Relaxed structures from a DFT study of tricarbonyl(1,3-cyclohexadiene)ruthenium adsorbed on hydroxylated α-Al2O3(0001), with 15.3 bridging OH per nm²

They can include metastable forms and reference structures, such as a clean host or a free molecule. Learned potentials proposed many of the starting structures, and made any amorphous part.

A slab (Al49C9H29O87Ru), relaxed in r2SCAN+rVV10 with the first 35 atoms held:
175
Lattice="12.5758 0 0 -6.2879 10.891 0 0 0 28" pbc="T T F"
Al 0.001 0 5
Al 8.085 1.556 5
Al 3.594 3.112 5
Al -0.897 4.668 5
Al 7.187 6.224 5
Al 2.696 7.78 5
Al -1.796 9.335 5
O 11.002 0.59 5.137
O 1.299 1.069 5.137
O 3.871 1.453 5.137
O 6.511 2.146 5.137
O 9.383 2.625 5.137
O -0.621 3.009 5.137
O 2.019 3.702 5.137
O 4.892 4.181 5.137
O 7.464 4.565 5.137
O -2.472 5.258 5.137
O 0.401 5.737 5.137
O 2.972 6.121 5.137
O 5.612 6.814 5.137
O -4.091 7.293 5.137
O -1.519 7.677 5.137
O 1.121 8.369 5.137
O 3.994 8.848 5.137
O 6.565 9.233 5.137
O -3.37 9.925 5.137
O -0.498 10.404 5.137
O 2.074 10.789 5.137
Al 5.391 1.038 6.002
Al 0.899 2.594 6.002
Al 8.984 4.149 6.002
Al 4.492 5.705 6.002
Al 0.001 7.261 6.002
Al -4.49 8.817 6.002
Al 3.594 10.373 6.002
Al 2.696 0.519 6.281
Al 10.78 2.075 6.281
Al 6.289 3.631 6.281
Al 1.797 5.187 6.281
Al -2.694 6.742 6.281
Al 5.391 8.299 6.281
Al 0.899 9.854 6.28
O 4.275 0.066 7.281
O 6.788 0.559 7.277
O 9.598 0.933 7.278
O -0.216 1.621 7.282
O 2.297 2.115 7.279
O 5.106 2.489 7.279
O 7.869 3.178 7.28
O 10.382 3.671 7.279
O 0.615 4.045 7.28
O 3.377 4.733 7.28
O 5.891 5.227 7.278
O 8.7 5.601 7.279
O -1.115 6.289 7.281
O 1.399 6.782 7.277
O 4.209 7.156 7.279
O 6.971 7.845 7.281
O -3.092 8.339 7.279
O -0.284 8.712 7.279
O 2.479 9.4 7.279
O 4.993 9.895 7.279
O -4.774 10.268 7.28
Al 8.086 1.555 8.149
Al -1.795 9.335 8.15
Al 3.594 3.111 8.151
Al -0.897 4.666 8.152
Al 7.188 6.223 8.151
Al 2.697 7.778 8.15
Al -6.286 10.89 8.152
Al 5.388 1.039 8.61
Al 0.895 2.594 8.612
Al 8.98 4.15 8.612
Al 4.49 5.707 8.612
Al -0.001 7.261 8.609
Al -4.494 8.819 8.613
Al 3.592 10.373 8.611
O 8.36 0.121 9.458
O 11.185 0.478 9.47
O 1.113 0.965 9.468
O 3.87 1.675 9.467
O 6.694 2.036 9.463
O 9.197 2.52 9.466
O -0.624 3.232 9.466
O 2.203 3.588 9.468
O 4.705 4.076 9.466
O 7.463 4.79 9.464
O -2.288 5.146 9.47
O 0.213 5.632 9.467
O 2.969 6.343 9.46
O 5.797 6.702 9.468
O 8.299 7.188 9.466
O -1.521 7.9 9.464
O 1.307 8.256 9.463
O 3.807 8.743 9.466
O 6.564 9.456 9.467
O -3.185 9.815 9.471
O -0.686 10.298 9.464
Al 2.696 0.517 10.388
Al 10.777 2.072 10.393
Al 6.29 3.63 10.386
Al 1.799 5.185 10.385
Al -2.694 6.742 10.385
Al 5.389 8.296 10.393
Al 0.903 9.853 10.379
Al 12.552 0.02 10.724
Al 8.06 1.576 10.719
Al 3.573 3.133 10.722
Al -0.92 4.684 10.723
Al 7.164 6.245 10.723
Al 2.673 7.799 10.721
Al -1.809 9.354 10.721
O 6.925 0.443 11.589
H 4.834 0.6 11.64
O 9.598 1.101 11.568
O -0.423 1.542 11.63
O 2.451 1.998 11.613
H 0.327 2.16 11.649
O 5.113 2.656 11.569
O 7.659 3.097 11.625
O -2.046 3.558 11.614
O 0.623 4.209 11.568
O 3.17 4.653 11.627
O 6.041 5.112 11.61
O 8.709 5.771 11.569
O -1.311 6.216 11.627
O 1.55 6.664 11.612
H -0.552 6.825 11.604
O 4.214 7.322 11.561
O 6.765 7.766 11.63
O -2.95 8.23 11.598
H 7.516 8.383 11.648
O -0.266 8.873 11.558
O 2.269 9.321 11.627
O 5.138 9.78 11.61
O -4.769 10.439 11.576
O -2.209 10.876 11.637
H 8.415 3.707 11.651
H 3.922 5.269 11.652
H 3.022 9.937 11.654
H 7.302 0.18 12.431
H 2.853 1.718 12.438
H -1.659 3.263 12.441
H 6.433 4.827 12.438
H 1.969 6.38 12.428
H 5.517 9.491 12.443
H 9.734 1.341 12.484
H 5.285 2.921 12.472
H 0.801 4.468 12.471
H 8.869 6.019 12.479
H 4.362 7.535 12.482
H -2.611 7.959 12.453
H -0.021 9.084 12.461
H -4.626 10.727 12.477
H -1.026 7.373 13.716
H -1.676 9.866 13.728
O 2.769 7.344 14.405
O 8.108 0.75 14.547
C -1.175 7.927 14.639
C -1.519 9.305 14.647
C 1.912 8.003 14.791
C 1.306 10.671 14.886
Ru 0.495 9.063 15.514
H -0.473 6.363 15.925
C -0.892 7.364 15.924
C -1.519 9.913 15.944
H 4.672 0.104 15.963
H -2.689 7.077 17.042
C -1.786 7.696 17.1
C -2.153 9.187 17.111
H -3.241 9.315 17.059
C 1.089 9.156 17.322
H -1.283 7.415 18.027
H -1.835 9.656 18.044
O 1.375 9.192 18.43

A slab (Al49C9H29O87Ru), relaxed in r2SCAN+rVV10 with the first 35 atoms held:
175
Lattice="12.5758 0 0 -6.2879 10.891 0 0 0 28" pbc="T T F"
Al 0.001 0 5
Al 8.085 1.556 5
Al 3.594 3.112 5
Al -0.897 4.668 5
Al 7.187 6.224 5
Al 2.696 7.78 5
Al -1.796 9.335 5
O 11.002 0.59 5.137
O 1.299 1.069 5.137
O 3.871 1.453 5.137
O 6.511 2.146 5.137
O 9.383 2.625 5.137
O -0.621 3.009 5.137
O 2.019 3.702 5.137
O 4.892 4.181 5.137
O 7.464 4.565 5.137
O -2.472 5.258 5.137
O 0.401 5.737 5.137
O 2.972 6.121 5.137
O 5.612 6.814 5.137
O -4.091 7.293 5.137
O -1.519 7.677 5.137
O 1.121 8.369 5.137
O 3.994 8.848 5.137
O 6.565 9.233 5.137
O -3.37 9.925 5.137
O -0.498 10.404 5.137
O 2.074 10.789 5.137
Al 5.391 1.038 6.002
Al 0.899 2.594 6.002
Al 8.984 4.149 6.002
Al 4.492 5.705 6.002
Al 0.001 7.261 6.002
Al -4.49 8.817 6.002
Al 3.594 10.373 6.002
Al 2.696 0.519 6.281
Al 10.78 2.075 6.28
Al 6.289 3.631 6.281
Al 1.797 5.188 6.28
Al -2.694 6.743 6.281
Al 5.391 8.299 6.282
Al 0.899 9.854 6.281
O 4.275 0.066 7.282
O 6.789 0.559 7.278
O 9.598 0.933 7.279
O -0.215 1.621 7.281
O 2.298 2.116 7.28
O 5.107 2.489 7.279
O 7.869 3.177 7.28
O 10.383 3.67 7.277
O 0.616 4.045 7.279
O 3.376 4.732 7.282
O 5.89 5.227 7.278
O 8.699 5.601 7.278
O -1.114 6.29 7.278
O 1.4 6.783 7.276
O 4.208 7.156 7.279
O 6.97 7.845 7.282
O -3.093 8.339 7.279
O -0.284 8.713 7.279
O 2.48 9.401 7.28
O 4.993 9.895 7.279
O -4.774 10.269 7.279
Al -0.897 4.668 8.146
Al 2.696 7.778 8.149
Al 8.086 1.555 8.151
Al 3.596 3.111 8.151
Al 7.187 6.222 8.153
Al -1.796 9.333 8.154
Al -6.286 10.89 8.151
Al 5.388 1.036 8.612
Al 0.897 2.595 8.61
Al 8.98 4.151 8.611
Al 4.49 5.707 8.612
Al -0.002 7.265 8.611
Al -4.492 8.817 8.613
Al 3.591 10.374 8.612
O 8.361 0.121 9.464
O 11.187 0.479 9.47
O 1.113 0.967 9.469
O 3.869 1.678 9.464
O 6.695 2.033 9.467
O 9.196 2.52 9.464
O -0.621 3.232 9.463
O 2.199 3.59 9.478
O 4.705 4.076 9.466
O 7.46 4.787 9.461
O -2.286 5.147 9.46
O 0.215 5.634 9.461
O 2.972 6.344 9.464
O 5.796 6.701 9.471
O 8.297 7.186 9.467
O -1.523 7.899 9.462
O 1.309 8.258 9.463
O 3.811 8.745 9.466
O 6.565 9.458 9.465
O -3.186 9.813 9.47
O -0.685 10.298 9.468
Al 2.699 0.517 10.386
Al 10.778 2.075 10.384
Al 6.293 3.629 10.386
Al 1.795 5.189 10.389
Al -2.695 6.742 10.388
Al 5.394 8.298 10.388
Al 0.9 9.852 10.39
Al 12.556 0.021 10.723
Al 8.062 1.573 10.723
Al 3.576 3.132 10.72
Al -0.922 4.689 10.709
Al 7.167 6.243 10.728
Al 2.677 7.804 10.718
Al -1.815 9.354 10.73
O 6.934 0.444 11.605
O 9.607 1.101 11.57
O -0.414 1.552 11.628
O 2.453 2.004 11.62
H 0.338 2.168 11.608
O 5.115 2.656 11.567
O 7.663 3.095 11.627
O -2.049 3.558 11.597
H 8.418 3.709 11.646
O 0.611 4.232 11.585
O 3.182 4.661 11.625
O 6.043 5.109 11.613
H 3.936 5.276 11.638
O 8.711 5.763 11.555
O -1.319 6.208 11.626
O 1.55 6.67 11.603
H -0.572 6.83 11.635
O 4.215 7.325 11.571
O 6.764 7.766 11.629
O -2.947 8.224 11.607
O -0.271 8.873 11.555
O 2.273 9.321 11.626
O 5.146 9.781 11.615
O -4.766 10.44 11.569
O -2.219 10.879 11.629
H 4.83 0.593 11.65
H 7.524 8.373 11.651
H 3.022 9.94 11.655
H 7.296 0.153 12.445
H 2.868 1.698 12.431
H -1.668 3.286 12.434
H 6.44 4.824 12.439
H 1.94 6.398 12.437
H -2.584 7.936 12.448
H 5.551 9.489 12.436
H 9.758 1.371 12.476
H 5.296 2.901 12.474
H 0.664 4.6 12.472
H 8.916 5.907 12.479
H 4.374 7.601 12.474
H -0.058 9.012 12.478
H -4.592 10.689 12.477
H 2.441 4.142 13.617
H 0.498 2.503 13.725
O -2.666 4.841 14.426
O 0.587 7.734 14.396
C 0.929 2.923 14.628
C 2.005 3.844 14.569
C 0.475 6.639 14.724
C -1.565 4.838 14.752
Ru 0.232 4.87 15.408
C 2.373 4.418 15.83
H 3.08 5.242 15.793
C 0.385 2.706 15.934
H -0.538 2.135 15.983
H 3.445 2.999 17.015
C 2.485 3.527 17.049
H 1.7 1.496 17.104
C 1.322 2.525 17.11
C -0.15 5.366 17.204
H 2.51 4.145 17.949
H 0.762 2.638 18.04
O -0.332 5.604 18.31
